Computed values

With PBEsol, we obtain for CuWSe4 (space group #13) a ΔHf of -0.12 eV per atom.
With r2SCAN, we obtain for Ca3In2O6 (space group I4/mmm) (at 6 GPa) (remark: without LO-TO splitting) a maximum zone-center phonon frequency (no LO-TO splitting) of 728 cm-1.
With rVV10, we obtain for SnPbCl2I2 (space group #2) a ΔHf of -1.10 eV per atom.
With PBEsol, we obtain for Sr5Ga (space group #123) (remark: doubtful) a phonon-limited in-plane resistivity ρab at 300 K of 58.74 micro-ohm cm, a phonon-limited electrical resistivity ρc at 300 K of 121.8 micro-ohm cm, a λep of 0.232 and an electron mean free path at 300 K of 6.114 nm.